DFT results

| compound | symmetry | method | remark | bulk modulus [GPa] |
|---|---|---|---|---|
| intermetallic Pd2PtAl3 | P4/mmm | DFT (PBEsol) | - | 180 |
| Sr2RuAuSi2 (strontium ruthenium gold silicide) | P-4m2 | PET-MAD-S 1.6 (machine-learned potential) | doubtful: it relaxed to a cell whose proportions differ from the given one's by over 8% | 32 |
| Ta3Ga2B2 (tantalum gallium boride) | Immm | DFT (PBEsol) | - | 227 |
| LiPd2H (lithium palladium hydride) | Fd-3m | optB88-vdW | - | 73 |
| intermetallic Mo7Ag | P4/mmm | MACE-MPA-0 (machine-learned potential) | - | 235 |
| intermetallic Sc3Pt2Zn | P4/mmm | MACE-MPA-0 (machine-learned potential) | - | 106 |
| Nb2PtAu | I4/mmm | DFT (PBEsol) | - | 227 |
| half-Heusler TiIrAs | - | r2SCAN meta-GGA | - | 186 |